Relaxed structures from a DFT study of the reaction Si-CH3 + H2S → Si-SH + CH4 of one molecule with one Si-CH3 bond in organosilicate glass (SiCOH) with one methyl group to each Si (modelled as Si22C22O33H66)

They can include metastable forms, forms that only their symmetry keeps from distorting, and reference structures, such as a clean host or a free molecule. Many lattices were held, and may come from another functional. Learned potentials proposed many of the starting structures, and made any amorphous part.

A cell of the film with the gas or its products, at a minimum along the reaction's path (22 C, 68 H, 33 O, 1 S and 22 Si atoms), relaxed in r2SCAN+rVV10:
146
Lattice="11.7805 -0.0868 0.4694 -0.0951 12.0112 -0.5051 0.4679 -0.5009 11.1745" pbc="T T T"
O 0.973 5.543 0.201
O 10.789 7.173 0.234
O 0.852 10.668 0.275
C 10.492 0.199 0.588
H 10.947 1.193 0.582
H 9.827 3.345 0.559
H 7.796 9.416 0.567
Si 2.439 10.75 0.642
Si 2.486 5.632 0.82
H 2.691 1.17 0.87
H 9.278 4.969 0.983
H 5.493 8.769 1.02
C 8.646 8.903 1.027
H 7.151 11.67 1.063
O 6.965 2.695 1.165
O 2.764 7.19 1.161
C 9.507 3.979 1.394
H 4.174 0.486 1.504
H 10.165 -0.01 1.612
C 3.084 0.44 1.583
H 8.252 8.046 1.583
H 9.103 9.594 1.739
H 5.603 7.264 1.94
O 2.725 9.73 1.875
C 5.224 8.293 1.968
H 0.765 1.541 2.109
H 2.566 3.511 2.088
H 10.371 4.085 2.054
C 6.71 11.796 2.057
Si 3.388 8.274 2.215
Si 8.052 3.238 2.268
C 2.697 4.574 2.313
H 6.335 10.83 2.404
H 5.957 0.466 2.453
H 2.799 0.743 2.594
H 3.723 4.699 2.681
C 0.143 2.066 2.835
H 0.411 3.126 2.834
H 5.746 8.815 2.776
H 6.856 5.305 2.921
H 11.195 9.166 2.938
H 10.881 1.9 2.987
O 8.565 1.935 3.124
H 2.005 4.844 3.118
H 10.938 6.373 3.177
C 7.157 4.377 3.421
O 9.191 11.557 3.446
Si 8.013 0.532 3.722
H 6.25 3.882 3.79
H 9.789 8.491 3.793
C 2.944 7.805 3.948
C 10.663 9.14 3.896
H 1.861 7.69 4.072
H 3.375 11.111 4.131
S 10.687 5.562 4.22
H 3.413 6.852 4.218
H 7.771 4.643 4.286
H 4.658 0.399 4.472
Si 0.275 1.366 4.52
Si 10.242 10.835 4.46
O 11.619 11.692 4.506
H 11.333 8.69 4.636
H 3.29 8.554 4.668
H 7.51 8.759 4.919
O 1.763 1.543 5.137
H 3.942 4.756 5.056
H 11.043 6.485 5.128
C 4.048 -0.153 5.194
O 7.285 0.794 5.157
H 6.659 10.256 5.331
H 1.33 9.788 5.385
H 4.63 11.34 5.375
H 0.941 4.598 5.462
H 5.473 5.393 5.686
C 7.151 9.373 5.753
O 10.964 2.028 5.925
C 4.509 4.96 5.97
O 9.577 10.828 5.956
Si 2.917 0.963 6.123
H 7.794 6.456 6.326
H 6.401 8.789 6.294
C 1.015 9.608 6.417
O 6.238 2.838 6.472
C 1.198 4.814 6.503
H 1.8 5.727 6.515
H 3.958 5.705 6.548
Si 7.18 1.535 6.582
H 1.16 8.547 6.64
O 3.67 2.272 6.715
Si 8.567 9.889 6.826
Si 4.791 3.42 6.94
H 1.816 3.988 6.869
H 11.723 9.728 6.95
O 8.621 1.983 7.113
Si 10.2 2.259 7.33
H 8.255 5.086 7.338
O 9.424 8.616 7.346
O 2.24 0.163 7.37
C 7.998 6.148 7.359
O 6.494 0.512 7.643
Si 1.935 10.714 7.56
O 10.34 3.839 7.688
O 10.831 6.419 7.655
H 5.175 7.755 7.803
H 7.081 6.266 7.94
O 3.396 10.078 7.916
Si 11.475 4.952 7.997
Si 9.406 7.137 8.024
O 8.062 10.735 8.13
H 10.751 0.16 8.47
O 4.801 3.771 8.526
H 1.377 7.604 8.576
C 10.847 1.226 8.697
C 5.304 8.126 8.824
H 11.9 1.432 8.911
H 7.48 3.702 8.872
H 2.699 6.469 8.925
O 1.122 10.964 8.944
Si 6.948 -0.253 9.005
H 6.379 8.204 9.025
Si 4.484 9.76 9.083
O 5.589 10.955 9.081
H 1.949 2.919 9.243
H 2.797 1.379 9.431
C 1.884 7.05 9.372
H 4.896 7.371 9.503
H 10.269 1.425 9.605
O 11.822 4.84 9.589
O 9.354 7.301 9.643
C 2.662 2.371 9.869
H 8.895 3.621 9.925
C 7.802 3.661 9.914
Si 4.25 3.295 9.984
O 7.458 0.808 10.11
H 2.326 7.772 10.062
Si 0.694 5.93 10.23
O 11.212 9.067 10.328
H 7.497 4.604 10.386
O 3.764 9.746 10.53
O 5.391 2.37 10.688
Si 12.046 10.413 10.712
Si 7.015 2.239 10.778
H 2.19 2.259 10.851
O 4.028 4.661 10.856
Si 10.265 7.861 10.878
H 10.076 -0.282 11.116

A cell of the film with the gas or its products, at a minimum along the reaction's path (22 C, 68 H, 33 O, 1 S and 22 Si atoms), relaxed in r2SCAN+rVV10:
146
Lattice="11.7805 -0.0868 0.4694 -0.0951 12.0112 -0.5051 0.4679 -0.5009 11.1745" pbc="T T T"
O 1.29 5.673 -0.16
H 10.316 4.721 0.385
O 0.865 10.657 0.358
C 10.721 3.712 0.465
H 9.911 3.003 0.634
C 10.477 0.13 0.682
H 8.013 9.264 0.736
H 10.921 1.124 0.757
Si 2.63 5.722 0.753
Si 2.432 10.808 0.785
O 2.959 7.266 1.11
C 8.887 8.698 1.076
H 5.613 8.933 1.145
H 2.702 1.254 1.172
O 7.536 2.789 1.203
H 7.305 11.742 1.222
H 10.016 11.863 1.171
H 11.417 3.683 1.302
H 8.529 7.798 1.586
H 9.422 9.319 1.796
C 3.007 0.474 1.872
H 4.1 0.501 1.92
O 2.748 9.745 1.97
H 2.269 3.671 2.082
H 5.765 7.424 2.05
C 5.328 8.43 2.075
H 0.702 1.684 2.171
Si 3.488 8.315 2.248
C 2.415 4.734 2.291
H 6.059 0.608 2.455
H 6.315 10.966 2.476
C 6.863 -0.102 2.668
Si 7.692 3.306 2.728
H 5.552 4.422 2.664
S 8.927 5.054 2.835
H 2.619 0.713 2.865
H 3.301 4.817 2.928
H 1.557 5.088 2.871
H 5.788 8.966 2.912
H 0.247 3.196 2.985
H 10.799 1.909 3.098
H 11.26 9.099 3.159
C 11.84 2.034 3.405
C 6.018 3.734 3.379
O 8.44 2.1 3.536
H 5.369 2.854 3.47
O 9.224 11.629 3.531
Si 8.009 0.576 3.933
H 9.758 8.516 3.904
H 8.348 5.416 3.995
H 1.915 7.68 4.042
C 3.002 7.783 3.952
C 10.646 9.133 4.065
H 3.462 6.831 4.231
H 3.415 11.2 4.309
H 6.072 4.216 4.356
Si 10.257 10.867 4.548
H 4.653 0.522 4.613
Si 0.249 1.391 4.601
O 11.648 11.704 4.577
H 3.328 8.531 4.684
H 0.241 4.913 4.868
H 11.221 8.678 4.879
H 7.456 8.916 4.923
O 1.734 1.612 5.221
C 4.057 -0.024 5.349
O 7.289 0.684 5.39
H 4.049 4.957 5.353
H 1.332 9.996 5.48
H 6.554 10.34 5.463
H 1.527 5.85 5.644
H 4.65 11.514 5.551
H 1.51 4.08 5.783
C 0.881 4.974 5.756
C 7.107 9.461 5.809
O 10.914 2.019 5.996
O 9.564 10.912 6.028
Si 2.879 1.073 6.244
H 7.709 6.521 6.338
H 6.412 8.808 6.345
C 4.4 5.073 6.383
H 5.271 5.735 6.382
O 6.162 2.847 6.45
C 1.207 9.643 6.51
H 1.607 8.628 6.565
Si 7.166 1.607 6.711
O 3.585 2.398 6.859
Si 8.542 9.958 6.864
H 3.6 5.559 6.951
Si 4.795 3.438 7.124
O 8.588 2.177 7.181
H 11.912 9.502 7.182
H 8.242 5.122 7.287
C 7.979 6.182 7.346
O 9.391 8.661 7.319
Si 10.19 2.324 7.408
O 2.196 0.274 7.482
O 10.822 6.494 7.594
Si 11.584 5.055 7.702
Si 2.017 10.819 7.68
O 10.456 3.888 7.762
O 6.515 0.681 7.874
H 7.096 6.279 7.984
Si 9.398 7.178 7.983
H 5.153 7.909 7.995
O 3.532 10.335 8.066
O 8.061 10.78 8.189
H 10.679 0.169 8.436
H 1.561 7.989 8.52
O 0.643 5.079 8.628
C 10.798 1.215 8.732
O 5.036 3.601 8.719
H 2.983 6.962 8.79
H 11.861 1.386 8.93
H 7.634 3.867 8.993
C 5.419 8.341 8.964
H 6.508 8.454 9.005
O 1.168 11.015 9.048
Si 7.056 -0.138 9.169
C 2.094 7.393 9.263
Si 4.582 9.967 9.255
O 5.7 11.15 9.349
H 2.328 2.661 9.379
O 9.34 7.363 9.596
H 10.247 1.367 9.661
H 5.134 7.618 9.736
H 3.201 1.201 9.851
H 9.127 3.776 9.938
Si 1.003 6.057 9.885
C 8.037 3.787 10.003
C 2.991 2.235 10.139
H 2.424 8.052 10.068
O 7.747 0.886 10.212
Si 4.542 3.225 10.224
O 11.282 9.058 10.309
H 7.748 4.695 10.55
H 11.716 2.962 10.72
O 3.822 9.928 10.678
Si 10.378 7.787 10.784
Si 12.072 10.402 10.779
Si 7.368 2.328 10.889
O 5.74 2.41 10.974
O 4.331 4.624 11.039
O 11.414 6.551 11.024
H 2.432 2.227 11.08
H 10.089 -0.314 11.176

A cell of the film after the reaction, with the volatile product taken out (21 C, 64 H, 33 O, 1 S and 22 Si atoms), relaxed in r2SCAN+rVV10:
141
Lattice="11.7805 -0.0868 0.4694 -0.0951 12.0112 -0.5051 0.4679 -0.5009 11.1745" pbc="T T T"
O 1.047 5.583 0.098
O 0.799 10.759 0.374
C 10.408 0.226 0.625
H 10.831 1.235 0.649
Si 2.387 10.824 0.742
Si 2.51 5.702 0.81
H 7.891 9.36 0.793
H 2.709 1.249 1.013
H 5.457 8.942 1.046
O 2.756 7.26 1.177
C 8.771 8.826 1.166
H 7.177 11.681 1.199
O 7.078 2.741 1.315
H 10.045 -0.006 1.632
C 3.064 0.493 1.72
H 4.157 0.5 1.663
S 9.62 4.328 1.652
H 8.42 7.938 1.702
H 5.595 7.366 1.828
H 9.282 9.482 1.873
C 5.211 8.386 1.956
O 2.676 9.781 1.955
H 2.516 3.586 2.095
H 0.693 1.422 2.179
Si 3.379 8.333 2.243
C 6.711 11.841 2.176
C 2.651 4.649 2.317
H 5.994 0.549 2.538
Si 7.999 3.269 2.543
H 6.278 10.899 2.52
H 2.771 0.79 2.73
H 3.664 4.763 2.724
H 0.457 3.047 2.841
H 10.204 4.616 2.828
H 5.753 8.839 2.792
C 0.109 2.012 2.886
H 10.849 1.913 3.028
H 1.942 4.929 3.103
H 6.686 5.255 3.156
H 11.216 9.045 3.208
O 8.539 1.97 3.37
O 9.188 11.527 3.54
C 7.006 4.342 3.669
Si 8.011 0.515 3.881
H 6.118 3.8 4.01
C 2.967 7.846 3.979
H 9.72 8.468 3.967
H 1.885 7.747 4.117
C 10.614 9.079 4.123
H 3.431 6.891 4.247
H 3.368 11.229 4.248
H 4.6 0.56 4.571
Si 0.203 1.359 4.592
H 7.576 4.623 4.561
Si 10.222 10.817 4.59
O 11.6 11.674 4.612
H 3.328 8.597 4.691
H 11.195 8.618 4.929
H 7.426 8.908 4.99
H 0.512 4.978 5.139
O 1.668 1.607 5.243
H 4.06 4.88 5.156
C 4.013 -0.007 5.301
O 7.293 0.714 5.329
H 1.294 9.912 5.468
H 6.535 10.346 5.507
H 4.615 11.516 5.484
O 10.841 2.015 5.944
C 7.072 9.464 5.867
H 5.424 5.587 6.042
C 0.998 5.012 6.122
H 1.649 5.892 6.136
O 9.529 10.895 6.072
Si 2.842 1.068 6.228
H 1.618 4.116 6.218
C 4.477 5.049 6.153
O 6.133 2.807 6.443
H 6.364 8.824 6.401
H 7.66 6.544 6.453
C 1.061 9.654 6.506
Si 7.131 1.564 6.689
H 3.783 5.69 6.703
H 1.328 8.605 6.661
O 3.545 2.407 6.819
Si 8.505 9.96 6.927
Si 4.759 3.459 7.032
H 11.758 9.654 7.107
O 8.544 2.111 7.209
Si 10.142 2.33 7.372
H 8.209 5.141 7.382
O 9.348 8.669 7.411
O 2.191 0.249 7.472
C 7.93 6.195 7.456
O 10.334 3.917 7.661
O 10.77 6.506 7.732
Si 1.932 10.794 7.658
O 6.46 0.61 7.819
Si 11.477 5.044 7.882
H 5.088 7.828 7.942
O 3.42 10.222 8.017
H 7.043 6.268 8.091
Si 9.341 7.198 8.101
O 8.023 10.795 8.245
H 1.454 7.712 8.544
H 10.658 0.261 8.582
O 4.918 3.733 8.623
C 10.819 1.331 8.749
H 11.894 1.492 8.873
H 2.817 6.627 8.897
C 5.306 8.244 8.93
H 7.631 3.781 9.043
H 6.393 8.344 9.029
O 1.103 11.02 9.034
Si 6.945 -0.171 9.161
Si 4.476 9.872 9.204
H 2.087 2.852 9.302
C 1.963 7.155 9.337
O 5.585 11.065 9.275
O 12.054 4.861 9.398
H 2.967 1.354 9.626
H 10.33 1.604 9.688
O 9.276 7.396 9.712
H 4.976 7.51 9.674
C 2.786 2.368 9.993
Si 4.35 3.331 10.097
C 7.945 3.723 10.087
H 9.037 3.654 10.104
Si 0.791 5.96 10.105
H 2.349 7.872 10.065
O 7.522 0.873 10.25
O 11.211 9.1 10.391
H 7.666 4.667 10.571
O 3.711 9.832 10.626
Si 12.005 10.465 10.787
Si 7.12 2.31 10.924
O 5.5 2.467 10.861
O 4.116 4.732 10.908
Si 10.289 7.857 10.909
H 2.275 2.303 10.96
H 10.02 -0.271 11.117
O 11.298 6.627 11.25

A cell of the film after the reaction, with the volatile product taken out (21 C, 64 H, 33 O, 1 S and 22 Si atoms), relaxed in r2SCAN+rVV10:
141
Lattice="11.7805 -0.0868 0.4694 -0.0951 12.0112 -0.5051 0.4679 -0.5009 11.1745" pbc="T T T"
O 1.038 5.542 0.06
O 0.799 10.793 0.367
C 10.395 0.222 0.626
H 10.836 1.224 0.643
Si 2.485 5.643 0.811
H 7.863 9.255 0.816
Si 2.375 10.824 0.776
H 5.399 8.974 0.97
H 2.847 1.244 1.165
O 2.753 7.198 1.17
C 8.765 8.745 1.169
H 7.28 11.729 1.177
O 7.349 2.704 1.253
H 10.233 4.014 1.472
H 10.039 -0.005 1.636
H 8.453 7.842 1.703
H 5.629 7.415 1.767
C 3.06 0.447 1.882
C 5.195 8.415 1.89
H 9.268 9.41 1.873
O 2.619 9.714 1.937
H 4.149 0.385 1.973
H 2.41 3.546 2.136
H 0.744 1.63 2.181
Si 3.373 8.291 2.215
C 2.566 4.609 2.335
S 9.465 4.786 2.261
H 6.072 0.614 2.451
H 6.324 10.966 2.469
C 6.871 -0.108 2.638
Si 7.951 3.331 2.622
H 5.726 8.905 2.712
H 3.568 4.711 2.769
H 2.657 0.725 2.858
H 0.251 3.173 2.919
H 10.825 1.855 3.045
H 6.236 5.051 2.955
H 1.842 4.924 3.092
H 11.231 9.092 3.167
C 11.854 2.008 3.376
O 8.546 2.059 3.454
C 6.622 4.215 3.55
O 9.221 11.592 3.533
H 5.791 3.53 3.757
Si 8.035 0.57 3.884
C 3.02 7.799 3.963
H 9.753 8.503 3.952
H 1.945 7.676 4.13
C 10.643 9.124 4.091
H 3.513 6.855 4.218
H 3.377 11.202 4.293
H 6.976 4.599 4.511
H 4.638 0.51 4.631
Si 0.231 1.397 4.593
Si 10.254 10.858 4.569
O 11.638 11.708 4.585
H 3.384 8.559 4.664
H 11.242 8.668 4.887
H 7.468 8.923 4.948
H 0.389 4.995 5.055
O 1.715 1.632 5.206
O 7.282 0.718 5.32
H 4.072 4.93 5.283
C 4.022 -0.037 5.35
H 1.352 9.89 5.463
H 6.566 10.354 5.466
H 4.595 11.483 5.559
C 7.111 9.476 5.826
O 10.891 2.019 5.99
C 0.941 5.018 6.003
H 1.602 5.889 5.98
H 1.554 4.114 6.058
O 9.562 10.926 6.052
Si 2.842 1.067 6.235
C 4.432 5.06 6.308
H 5.344 5.663 6.279
O 6.133 2.827 6.433
H 7.74 6.546 6.372
H 6.408 8.829 6.359
C 1.125 9.621 6.5
Si 7.133 1.583 6.673
H 1.445 8.587 6.657
O 3.555 2.385 6.858
H 3.672 5.616 6.864
Si 8.535 9.981 6.894
Si 4.769 3.432 7.093
H 11.817 9.564 7.092
O 8.551 2.128 7.18
Si 10.144 2.349 7.387
H 8.21 5.168 7.374
C 7.955 6.23 7.399
O 9.384 8.696 7.384
O 2.125 0.261 7.452
O 10.334 3.937 7.675
O 10.794 6.527 7.73
Si 1.924 10.809 7.657
O 6.462 0.629 7.803
Si 11.494 5.058 7.833
H 5.075 7.909 7.946
H 7.046 6.352 7.994
O 3.432 10.314 8.05
Si 9.36 7.223 8.069
O 8.031 10.805 8.21
H 10.641 0.286 8.616
H 1.493 7.752 8.58
O 4.985 3.62 8.69
C 10.786 1.357 8.786
H 11.857 1.529 8.936
O 0.365 4.955 8.85
C 5.31 8.314 8.935
H 7.706 3.846 9.038
H 2.871 6.697 8.963
H 6.398 8.41 9.02
O 1.061 11.007 9.014
Si 6.975 -0.142 9.139
Si 4.49 9.946 9.229
O 5.617 11.123 9.296
H 2.212 2.635 9.357
C 1.987 7.192 9.38
H 10.265 1.624 9.71
O 9.264 7.418 9.68
H 4.986 7.576 9.677
H 3.148 1.19 9.755
C 2.913 2.208 10.081
C 8.008 3.784 10.085
H 9.101 3.767 10.126
Si 0.814 5.95 10.067
H 2.324 7.902 10.138
O 7.601 0.912 10.188
Si 4.43 3.25 10.175
O 11.21 9.079 10.427
H 7.68 4.705 10.583
O 3.732 9.909 10.654
Si 11.992 10.459 10.787
Si 7.249 2.333 10.917
O 4.111 4.656 10.94
Si 10.279 7.824 10.895
H 2.388 2.152 11.04
O 5.624 2.485 10.978
H 10.002 -0.263 11.124
O 11.28 6.57 11.182

A cell of the film after the gas was taken out (22 C, 66 H, 33 O and 22 Si atoms), relaxed in r2SCAN+rVV10:
143
Lattice="11.7805 -0.0868 0.4694 -0.0951 12.0112 -0.5051 0.4679 -0.5009 11.1745" pbc="T T T"
O 1.04 5.514 0.019
O 0.824 10.681 0.286
C 10.439 0.156 0.55
H 10.887 1.154 0.561
Si 2.51 5.63 0.723
H 7.882 9.297 0.714
Si 2.41 10.754 0.658
H 2.726 1.177 0.932
H 5.461 8.828 0.932
H 10.178 3.533 1.116
O 2.755 7.186 1.098
C 8.754 8.749 1.083
H 7.206 11.658 1.084
O 7.153 2.669 1.207
H 9.263 5.039 1.221
H 10.085 -0.063 1.563
C 3.073 0.424 1.645
H 4.167 0.437 1.605
H 8.387 7.864 1.614
C 9.56 4.146 1.781
H 5.613 7.286 1.781
H 9.27 9.392 1.798
C 5.221 8.307 1.865
O 2.696 9.708 1.869
H 2.509 3.509 2.004
H 0.745 1.481 2.103
C 6.737 11.806 2.062
C 2.661 4.569 2.224
Si 3.392 8.257 2.158
H 6.017 0.51 2.427
Si 8.082 3.24 2.426
H 6.311 10.857 2.398
H 10.201 4.481 2.605
H 3.681 4.671 2.615
H 2.764 0.719 2.651
H 5.758 8.801 2.682
C 0.115 2.007 2.821
H 0.389 3.065 2.816
H 10.858 1.844 2.959
H 1.967 4.858 3.02
H 6.729 5.229 2.976
H 11.234 8.995 3.096
O 8.578 1.929 3.281
O 9.199 11.477 3.44
C 7.033 4.319 3.506
Si 8.032 0.481 3.774
H 6.128 3.79 3.823
C 2.991 7.77 3.897
H 9.741 8.419 3.862
H 1.909 7.67 4.043
C 10.635 9.031 4.013
H 3.457 6.814 4.157
H 3.375 11.156 4.166
H 7.569 4.616 4.415
H 4.623 0.474 4.5
Si 0.225 1.311 4.511
Si 10.239 10.768 4.481
O 11.618 11.626 4.497
H 3.358 8.518 4.609
H 11.219 8.573 4.818
H 7.442 8.823 4.899
H 4.042 4.813 5.087
H 0.491 4.927 5.051
C 4.026 -0.088 5.224
O 7.302 0.668 5.22
O 1.693 1.544 5.159
H 1.359 9.813 5.374
H 6.589 10.304 5.356
H 4.618 11.425 5.409
C 7.093 9.417 5.752
O 10.87 1.948 5.883
C 0.987 4.955 6.029
H 5.408 5.531 5.96
H 1.64 5.833 6.042
O 9.556 10.835 5.969
Si 2.861 0.997 6.149
H 1.606 4.057 6.116
C 4.467 4.986 6.08
O 6.149 2.764 6.341
H 6.357 8.816 6.294
H 7.644 6.505 6.369
C 1.066 9.598 6.406
Si 7.139 1.513 6.581
H 3.773 5.619 6.639
H 1.256 8.54 6.601
O 3.57 2.33 6.744
Si 8.522 9.907 6.821
Si 4.775 3.395 6.949
H 11.767 9.672 6.956
O 8.552 2.046 7.115
Si 10.147 2.266 7.296
H 8.217 5.09 7.262
O 9.353 8.613 7.316
O 2.199 0.181 7.391
C 7.93 6.14 7.362
O 10.335 3.853 7.59
Si 1.942 10.722 7.569
O 6.457 0.556 7.705
O 10.77 6.445 7.661
Si 11.477 4.982 7.8
H 5.15 7.787 7.84
O 3.428 10.147 7.93
H 7.05 6.192 8.009
Si 9.339 7.144 8.01
O 8.035 10.751 8.131
H 10.666 0.195 8.498
O 4.947 3.659 8.541
H 1.434 7.669 8.49
C 10.808 1.265 8.681
H 11.879 1.44 8.831
H 2.801 6.589 8.838
C 5.33 8.186 8.843
H 7.693 3.735 8.95
O 1.107 10.933 8.944
Si 6.953 -0.219 9.048
H 6.412 8.282 8.985
Si 4.494 9.812 9.113
H 2.114 2.776 9.23
O 5.599 11.009 9.165
O 12.065 4.793 9.314
C 1.942 7.109 9.28
H 3.001 1.281 9.548
H 10.289 1.518 9.609
O 9.263 7.348 9.622
H 4.969 7.441 9.56
C 2.818 2.294 9.916
Si 4.377 3.269 10.017
C 7.975 3.681 10.003
Si 0.78 5.892 10.029
H 2.321 7.822 10.015
O 7.531 0.83 10.13
H 9.067 3.628 10.055
O 11.218 9.018 10.33
H 7.665 4.622 10.475
O 3.739 9.775 10.54
Si 12.023 10.383 10.707
Si 7.156 2.26 10.837
O 5.534 2.431 10.798
O 4.112 4.674 10.811
Si 10.276 7.785 10.826
H 2.316 2.226 10.888
H 10.044 -0.327 11.051
O 11.26 6.529 11.165

A cell of the film with the gas or its products, at a minimum along the reaction's path (22 C, 68 H, 33 O, 1 S and 22 Si atoms), relaxed in r2SCAN+rVV10:
146
Lattice="11.9226 0.101 -0.072 0.0994 11.7058 -0.0318 -0.0716 -0.0326 11.9666" pbc="T T T"
O 2.22 3.696 0.012
O 6.113 0.221 0.271
O 0.811 1.469 0.271
Si 4.534 0.611 0.388
O 4.398 2.216 0.391
Si 3.702 3.66 0.686
Si 10.066 10.613 0.709
O 8.446 10.66 0.946
H 3.135 8.793 1.042
O 10.548 0.383 1.074
O 6.993 4.679 1.102
H 4.732 8.04 1.182
H 3.279 7.046 1.301
H 8.388 2.092 1.372
Si 11.769 1.364 1.493
H 8.102 7.5 1.517
H 11.94 9.295 1.542
Si 7.279 11.657 1.461
C 3.705 8.019 1.568
H 10.456 8.339 1.597
H 0.34 5.484 1.715
C 10.867 9.338 1.767
O 4.076 11.722 1.762
O 11.125 2.805 1.86
C 7.837 1.54 2.139
O 9.316 4.632 2.317
Si 7.805 5.219 2.393
H 7.022 2.185 2.485
C 3.647 3.988 2.495
C 7.816 7.059 2.476
O 6.41 10.901 2.643
H 3.24 4.98 2.71
H 6.819 7.431 2.731
H 1.393 11.335 2.671
Si 10.741 4.052 2.817
C 0.089 5.276 2.761
H 10.743 9.578 2.829
H 4.663 3.96 2.906
C 0.782 0.557 2.982
H 8.524 1.383 2.979
H 3.037 3.247 3.023
H 11.65 6.306 3.143
Si 4.861 11.22 3.111
H 8.512 7.424 3.24
H 1.545 1.254 3.343
H 1.008 4.981 3.277
Si 3.69 8.341 3.386
O 7.056 4.567 3.692
H 1.26 8.688 3.745
O 4.151 9.891 3.667
H 0.102 0.344 3.812
H 5.19 1.738 4.107
O 4.798 7.372 4.105
H 7.882 10.599 4.149
H 1.769 7.054 4.211
C 2.059 8.109 4.221
O 10.644 3.486 4.347
C 4.739 0.803 4.454
H 3.715 1.021 4.773
S 8.877 10.664 5.058
H 11.673 7.533 5.181
H 5.299 0.466 5.334
Si 7.197 4.85 5.292
H 9.914 7.307 5.307
H 2.12 8.424 5.271
H 8.696 9.389 5.435
O 6.744 6.385 5.587
Si 5.35 7.218 5.63
O 8.765 4.76 5.684
H 6.115 9.55 5.703
Si 10.102 3.849 5.839
H 5.152 3.642 5.935
C 10.827 7.532 5.871
H 0.145 11.292 5.953
H 6.587 2.614 6.119
H 1.907 11.199 6.081
C 6.202 3.631 6.244
H 9.086 1.647 6.277
H 10.744 8.537 6.294
O 4.24 6.336 6.441
C 5.633 8.867 6.408
O 11.188 4.789 6.615
C 0.997 11.517 6.604
H 4.682 9.32 6.713
H 0.944 0.898 6.766
C 9.756 2.328 6.811
H 10.664 1.77 7.059
Si 11.029 6.297 7.219
H 6.246 3.882 7.309
H 6.284 8.783 7.284
H 3.766 1.232 7.549
H 9.27 2.608 7.752
H 2.245 4.349 7.805
O 0.972 9.031 7.936
Si 3.904 6.143 8.023
H 3.863 3.683 8.098
H 8.285 11.383 8.098
O 9.723 6.327 8.2
O 0.431 6.475 8.199
Si 0.83 10.625 8.205
H 4.843 11.607 8.159
C 3.179 4.494 8.359
C 4.212 0.82 8.46
O 2.902 7.337 8.477
H 4.956 1.538 8.823
O 5.295 6.344 8.844
Si 1.349 7.688 8.777
O 11.303 11.034 8.807
O 9.885 8.826 8.964
O 7.586 7.577 9.148
O 2.009 11.034 9.246
C 8.495 11.342 9.172
Si 9.189 7.388 9.307
H 2.955 4.405 9.427
H 5.161 9.483 9.358
H 6.163 3.72 9.514
Si 10.007 10.355 9.52
H 8.51 0.664 9.566
Si 2.932 0.494 9.745
H 0.102 4.255 9.742
H 7.625 10.908 9.678
H 11.078 2.863 9.786
Si 6.15 7.29 9.854
O 2.093 1.854 10.04
H 7.812 3.877 10.144
C 5.304 8.868 10.252
C 11.696 3.567 10.355
C 6.771 3.676 10.422
C 1.152 7.939 10.591
H 4.316 8.686 10.684
H 6.715 2.659 10.827
H 0.155 8.29 10.869
H 1.871 8.699 10.918
C 9.622 6.796 10.999
H 5.885 9.454 10.973
H 11.067 4.022 11.128
H 10.702 6.663 11.107
H 1.366 7.014 11.139
O 10.274 10.241 11.119
O 3.737 11.669 11.088
Si 1.199 2.592 11.183
H 9.142 5.837 11.213
O 6.42 6.433 11.214
Si 6.156 4.893 11.665
H 9.286 7.511 11.755
O 4.548 4.736 11.896
